| compound | symmetry | system | theory | remark | lowest phonon scattering resonance frequency (sharp or broad) from phase-shift analysis [THz] |
|---|---|---|---|---|---|
| 3C-SiC | F-43m | Sb on Si's site, charge +1 | PBEsol (partly with r2SCAN force constants) + T-matrix | not checked against measurements; the defect's scattering is probably a little low; a charged defect's resonance can depend on the cell's size; from a small supercell, whose images affect the defect strongly | 4.7 |